Simulation summary

[DFT-HSE06] Ba₂HOI in C2/m: calculated direct gap E_g^dir = 4.55 eV, calculated band gap in the presence of spin-orbit coupling = 4.11 eV, calculated spin-orbit-corrected direct band-gap energy = 4.52 eV
[r2SCAN+rVV10] NpRb₂I₂Cl₄ in C2/m: ΔE_hull = 39 meV per atom, E_coh = 3.65 eV atom⁻¹, ρ_calc = 4.16 g/cm³, formation energy with SOC = -2.020 eV atom⁻¹